Simulation summary

Nb6PtAg [Pm-3], Au substituting for Pt, 1 in 4; hybrid DFT (HSE06); mean density of states in a window of roughly ±0.4 eV centred on EF: 0.883 states/eV per atom
monoclinic Ca1 Ni8 Y3 [Cm]; DFT-LDA; mean density of states in a window of roughly ±0.4 eV centred on EF: 0.801 states/eV per atom
trigonal Mo2 S7 Se1 V2 [P3m1]; HSE06+D3(BJ); mean density of states in a window of roughly ±0.4 eV centred on EF: 0.065 states/eV per atom; degree of spin polarisation around EF: -50.21 %; highest spin moment of any atom: 1.029 μ_B
orthorhombic C3 Hf5 N3 Zr1 [Amm2], neutral point defect C(N) (next to 5 Hf and 1 Zr), supercell of 24 atoms; optB88-vdW; mean density of states in a window of roughly ±0.4 eV centred on EF: 0.203 states/eV per atom
orthorhombic C2 Ca2 Co1 N2 [Ibam]; mBEEF; mean density of states in a window of roughly ±0.4 eV centred on EF: 0.265 states/eV per atom
tetragonal Al4 Au4 Ba3 [I-42m]; DFT (PBEsol); mean density of states in a window of roughly ±0.4 eV centred on EF: 0.644 states/eV per atom
trigonal Ag1 Mg3 Y3 Zn2 [P31m], neutral point defect V(Y), supercell of 27 atoms; BEEF-vdW; mean density of states in a window of roughly ±0.4 eV centred on EF: 0.865 states/eV per atom
cubic Pb3 Si2 Zn1 [Pn-3m]; TM (remark: doubtful); mean density of states in a window of roughly ±0.4 eV centred on EF: 0.506 states/eV per atom